DFT results

Compound & System & Functional & Remark & Result \\
\hline
low-density amorphous InGaZnO$_4$ (5.24 g/cm³) & Ga atom (bonded to 4 O; 3.34 Å from the defect) at interstitial H (charge -1; as H on metal; nearest metals Zn at 1.6 Å, In at 2.0 Å, Ga at 2.9 Å, Ga at 3.1 Å and In at 3.3 Å) & LAK on r2SCAN geometries & such values missed their lab check; a learned potential made the glass; usually not the lowest form at this charge & quadrupole coupling C_Q of ⁷¹Ga -19.5 MHz \\
H$_2$O$_2$ on free-standing single-layer h-BN & adsorbed as the whole molecule, 0.74 per square nanometre & rev-vdW-DF2//r2SCAN+rVV10 & not checked against measurements & adsorption energy (negative if bound) -0.20 eV \\
the aqueous conversion of [Ni(C2O4)2(H2O)2]²⁻ (octahedral, triplet, ligand bound by 4 carboxyl O) to [Ni(C2O4)2]²⁻ (square planar, singlet, ligand bound by 4 carboxyl O) & balanced by liquid water; ligand, in any protonation state: oxalate & PBE0-D3(BJ)/SMD//B3LYP-D4 with no outer waters & not checked against measurements & standard Gibbs energy change at 25 °C 58.9 kJ/mol \\
Co(iPr-dad)2 adsorbed on Si-terminated CoSi2(111) precovered with 4.0 I per nm² & 1.49 nm² cell, iPr-dad: 1,4-diisopropyl-1,4-diazabutadiene & rev-vdW-DF2 & - & longest C-C bond length within the adsorbate 1.53 Å; longest Co-N bond length within the adsorbate 1.92 Å; longest C-N bond length within the adsorbate 1.49 Å \\
HCl on unpassivated GaAs(110) & adsorbed as the whole molecule, 0.74 per square nanometre & HSE06-D3//r2SCAN+rVV10 & the same calculation in r2SCAN+rVV10 missed its lab check; at best metastable, as a reacted form is lower in r2SCAN+rVV10 & adsorption energy (negative if bound) -0.36 eV \\
Ne + Ag system (two neutral atoms in free space) & lowest electronic state found, relative to the separated-atom limit & scalar-relativistic MP2 & not checked against measurements & interaction energy (1.1 Å apart) 51.00 eV; interaction energy (1.2 Å apart) 32.43 eV; interaction energy (1.3 Å apart) 20.59 eV; interaction energy (1.4 Å apart) 13.15 eV; interaction energy (1.5 Å apart) 8.484 eV; interaction energy (1.6 Å apart) 5.546 eV \\
a-In$_2$O$_3$ & In atom (bonded to 5 O; 3.60 Å from the defect) at interstitial H (charge +1; as a hydroxyl; nearest metals In at 2.6 Å, In at 2.8 Å, In at 2.9 Å, In at 3.2 Å and In at 3.3 Å) & LAK on r2SCAN geometries & such values missed their lab check, which had only other elements; a learned potential made the glass & quadrupole coupling C_Q of ¹¹⁵In 276 MHz \\
tetragonal (P4mm) PbTiO$_3$(001) sandwiched between short-circuited Pt(001) electrodes & 17 cation planes thick, ending in PbO, fcc Pt strained to fit the film, single domain, with Ba in place of all the outermost cations at its top interface, polarized toward the top interface, at the interface that the polarization points away from & r2SCAN+rVV10 & not checked against measurements & distance from the film's outermost cations to the electrode's first plane 2.57 Å; buckling of the electrode's first plane 0.31 Å; Bader charge of the nearer half of the electrode 0.64 e/nm²; mean Bader charge of the film's outermost O -1.09 e; greatest height of the film's O beyond its outermost cations 0.40 Å \\
Al atom dissolved interstitially in amorphous Ti$_{47}$N$_{33}$O$_{20}$ & largest interstitial voids as initial sites, relaxed, arithmetic mean over sites & r2SCAN & this method missed its lab check; a learned potential made the glass; single hops understate the barrier to diffusion & barrier of the easiest single hop 1.20 eV; solution energy at the easiest hop's saddle (against bulk Al) 1.24 eV \\
the aqueous equilibrium [Ni(H2O)6]²⁺ + HPO4²⁻ ⇌ [Ni(HPO4)(H2O)5] + H2O & ligand, in any protonation state: phosphate & LC-ωPBE-D3(BJ)/SMD//B3LYP-D4 with no outer waters & the same calculation in ωB97M-V/SMD missed its lab check; the method's mean absolute error on like measurements is 8.8 log units & log10 of the binding constant at 25 °C 14.4 \\
hydroxylated m-ZrO$_2$($\bar{1}$11) slab carrying 4.5 bridging OH per nm² & reaction C4H9O2* + H2 → C4H10O2 + H* at a full inhibitor layer of butanal (bound by butanal + H* → C4H9O*; 3.0 per nm²), 10 Pa gas pressure, 1.33 nm² cell & transition-state theory on optB88-vdW//r2SCAN+rVV10 & r2SCAN+rVV10 missed its lab check on layers' densities and losses; the reference surface relaxed to a lower form & log10 of the net rate per site in s⁻¹, ignoring competing reactions (150 °C) -25.3; log10 of the net rate per site in s⁻¹, ignoring competing reactions (250 °C) -18.9; log10 of the net rate per site in s⁻¹, ignoring competing reactions (350 °C) -14.6; log10 of the net rate per site in s⁻¹, ignoring competing reactions (450 °C) -11.4 \\
the reaction CH2CH* + O* → CH2C* + OH* on W(110) & - & RPBE//rev-vdW-DF2 & - & activation barrier from the separately adsorbed reactants 1.67 eV \\
diamond-cubic germanium & aluminum substitutional, dopant-favourable growth limit, (Δμ_Al, Δμ_Ge) = (0, 0) eV with respect to the elements & r2SCAN with HSE06 band edges + a hydrogenic model with r2SCAN's band mass & an unsure finite-size correction; not checked against measurements & formation energy with Fermi level at valence band top (charge 0) 0.31 eV \\
AlEt3 adsorbed on bare Si0.5Ge0.5(100), with buckled dimers (p(2×2)) & coverage 0.82 per nm², intact & r2SCAN+rVV10 & one random arrangement of the alloy; at best metastable, as a reacted form is lower in r2SCAN+rVV10 & deformation energy of the surface 0.16 eV; deformation energy of the adsorbate 0.54 eV; interaction energy of the deformed adsorbate and surface -2.07 eV; nonlocal dispersion term of the adsorption energy -0.49 eV \\
monoclinic hafnium(IV) oxide & zirconium–vacancy defect pair ($\mathrm{Zr_{Hf}}$–$\mathrm{Vac_{O}}$), 4-fold Hf-coordinated O site, mean distance 2.20 Å, total magnetic moment 0 μB for q = 0 and 1 μB for q = -1 & DD-r2SCAN & the host also self-traps holes; such values missed their lab check & emission width at 0 K (hole capture at charge -1) 0.49 eV \\
elementary step SiH$_2$* → SiH* + H* on the Si-terminated (210) surface of TiSi (cell with b < c < a) & - & r2SCAN+rVV10//rev-vdW-DF2 & not checked against measurements & reaction energy (each species adsorbed separately) 0.31 eV \\